With transition-state theory on ωB97M-V//r2SCAN+rVV10, we obtain for the reaction Ru(EtCp)* + H2 → RuH* + EtCpH on hydroxylated monoclinic ZrO2(-111), with 4.5 bridging OH per nm², carrying the product of O-H* + Ru(EtCp)2 → O-Ru(EtCp)* + EtCpH (cell footprint 1.33 nm², gas pressure set to 10 Pa) (remark: not checked against measurements; a lower path may exist; the precursor's own reaction is doubtful; the product can fall back, so it assumes a further step that takes 1 s) a log10(r_net / s⁻¹) per site at 150 °C, competing reactions neglected of -14.1, a log10(r_net / s⁻¹) per site at 250 °C, competing reactions neglected of -12.9, a log10(r_net / s⁻¹) per site at 350 °C, competing reactions neglected of -12.6 and a log10(r_net / s⁻¹) per site at 450 °C, competing reactions neglected of -11.4.

With r2SCAN ΔSCF on r2SCAN+rVV10 geometries, we obtain for an N atom (in C9H24HfN3; bonded to 2 C and Hf) of the adsorbed product of the step Hf(NEtMe)4 → Hf(NEtMe)3* + NEtMe* on bare TiN (100) substrate (adsorbed at an areal density of 0.86/nm²) (remark: not checked against measurements; the product may have lower forms) an initial-state part of the N 1s shift (relative to N bonded to 2 C and Hf in gaseous Hf(NEtMe)4, after adding the adsorbate-free surface's work function) of 0.80 eV.

With RPBE//rev-vdW-DF2, we obtain for the reaction cyclo[CH(CH2CH3)CH2CH2CH2CH2]* → cyclo[C(CH2CH3)CH2CH2CH2CH2]* + H* on Ru(10-11) (remark: not checked against measurements) an energy change of the surface reaction, each species adsorbed on its own of 0.33 eV.

Calculations on an In atom (bonded to 4 O and 1 H; to 4 O without the defect; 1.98 Å from the defect) at interstitial H (charge -1; as H on metal; nearest metals Zn at 1.9 Å, In at 2.0 Å, In at 2.2 Å, Zn at 3.2 Å and Ga at 3.3 Å) in amorphous 5:1:6 indium-gallium-zinc oxide with LAK on r2SCAN geometries (remark: such values missed their lab check, which had only other elements; a learned potential made the glass; usually not the lowest form at this charge) yield a C_Q(¹¹⁵In) of 148 MHz.